DFT results

1. Co3Be7Si2 [I4/mmm]: r2SCAN shear modulus G 106 GPa, Young's modulus E 266 GPa
2. WRu2Be [Fm-3m, No. 225]: r2SCAN E_form -0.24 eV per atom
3. Y5Mg2H8 [I4/mmm, No. 139]: r2SCAN magnetization M 0.00 Bohr magnetons per atom
4. La2InSn2 [P4/mbm, No. 127], temperature: 1200: PET-MAD, by classical dynamics mean α_L (300–1200 K) from uMLIP molecular dynamics 16.1 ppm/°C
5. Mn3CrO6 [C2/m, No. 12]: r²SCAN+U mean atomic volume 11.0 Å³ per atom
6. Cs2NbPb2Sn3 [Cmcm, No. 63]: r2SCAN magnetization M 0.00 Bohr magnetons per atom
7. KLi2Ag3S3 [P63/mcm, No. 193]: r²SCAN+rVV10 mean atomic volume 20.9 Å³ per atom
8. CsRbCu2Cl6 [P2/c, No. 13]: r²SCAN+rVV10 magnetization M 0.00 Bohr magnetons per atom
9. Ce2NiN2 [I4/mmm, No. 139]: r2SCAN magnetization M 0.03 Bohr magnetons per atom
10. SrPt2Zn2 [I4/mmm, No. 139], no spin: r2SCAN E_form -0.75 eV per atom
11. NaOCN [R3m, No. 160]: HSE06 calculated energy band gap 5.98 eV
12. AgPaSe3 [R3c, No. 161]: r²SCAN+rVV10 magnetization M 0.00 Bohr magnetons per atom
13. Sc2Ti3C5 [C2/m, No. 12]: PBE mean atomic volume 11.1 Å³ per atom
14. Ca3SiH2 [Cmcm, No. 63]: r²SCAN+rVV10 calculated energy band gap 0.57 eV
15. Bi2ZnTiO6 [P4mm]: HSE06 with spin-orbit coupling difference between the direct and fundamental band gaps (HSE06+SOC) 1.01 eV, HSE06 band gap reduction due to spin-orbit coupling 0.20 eV
16. FeTaO4 [P-421m]: r²SCAN+U magnetization M 0.00 Bohr magnetons per atom